Crystal, Symmetry, System, Method, Mean density of states in a window of roughly ±0.4 eV centred on E_F [states/eV per atom]
MgMn4Sn, "F-43m, #216", -, DFT (r2SCAN), 1.259
LiTi2C, "Cm, #8", -, DFT (r2SCAN), 0.760
ordered HfS0.5Se1.5, "P-1, #2", same cell size and shape as Ti2SSe3, DFT (LDA), 0.167
Ge (germanium), "Cmmm, #65", -, AM05, 0.400